When the (10-10) surface of Ti4GaC3 [P63/mmc] is calculated with r²SCAN, the E_vac − EF is 3.90 eV.

We ran r²SCAN on the (131) face of Ta2NbB2 [Cmmm, no. 65] and found that its E_vac − EF is 4.01 eV.

When the (001) face of Ti8NbGa2SbH3 [P4/mmm, no. 123] is calculated with GGA-PBEsol, the E_vac − EF is 4.03 eV.

We ran GGA-PBEsol on the (11-22) face of YNi4B [P6/mmm, no. 191] (no spin) and found that its E_vac − EF is 4.11 eV.

When the (11-1) face of AgCuO2 [P2_1/c, no. 14] is calculated with r²SCAN, the E_vac − EF is 6.24 eV.

When the (11-20) face of Ag2PdO3 [R3c, no. 161] is calculated with r²SCAN, the E_vac − EF is 5.62 eV.

When the (203) face of BaSrF [P4/nmm, no. 129] is calculated with r²SCAN, the E_vac − EF is 2.50 eV.

We ran r²SCAN on the (11-20) face of NaTa3Ir3CuSnGeSb2 [R3m, no. 160] and found that its E_vac − EF is 4.21 eV.

We ran r²SCAN on the (101) surface of TaMo8Fe [P4/m] and found that its E_vac − EF is 3.78 eV.

We ran r2SCAN+rVV10 on the (210) face of TlTe [Fm-3m, no. 225] and found that its E_vac − EF is 4.92 eV.

When the (101) face of KCu4Se3 [P4/mmm, no. 123] is calculated with r²SCAN, the E_vac − EF is 3.95 eV.

When the (010) face of CuS2 [Pnnm, no. 58] is calculated with r2SCAN+rVV10, the E_vac − EF is 5.30 eV.

We ran r²SCAN on the (01-15) face of TbScSe2 [R-3m, no. 166] and found that its E_vac − EF is 3.18 eV.

We ran r²SCAN on the (11-2) face of MnFe3Ga [P2_1/m, no. 11] and found that its E_vac − EF is 3.83 eV.

When the (111) face of Cu3Au-type HfPt3 is calculated with r²SCAN, the E_vac − EF is 5.16 eV.

When the (10-13) face of Ge2Te3 [P-31m, no. 162] is calculated with r²SCAN, the E_vac − EF is 4.90 eV.